Simulation summary

At the rev-vdW-DF2//r²SCAN+rVV10 level, the etch step CH3F(g) → CH3 (on 1 O) + F (on 1 Sn) (CH3F breaking its C-F bond) on pristine (110) facet of rutile-phase SnO2 (1.29 nm² cell) (remark: not checked against measurements; sensitive to the slab's thickness) shows an adsorption energy E_ads before reaction (negative = exothermic) of -0.73 eV and a reaction energy from separated reactants to product of -1.95 eV.
According to ωB97M-V//r²SCAN+rVV10, the etch step (*Si)2(*SiCl)GeCl + HCl(g) → (*Si)2GeCl2 + *SiHCl (HCl breaking the Ge-Si dimer bond) on Si0.5Ge0.5(100)-(2×1), with one Cl on each dimer atom (at a site where one Ge atom starts bonded to Cl at 2.16, Si at 2.40, Si at 2.41, Si at 2.46 Å, 1.22 nm² cell) (remark: not checked against measurements; one random arrangement of the alloy) has an E_ads before reaction (negative = bound) of -0.16 eV and a reaction energy from the separated reactants to the product of 0.09 eV.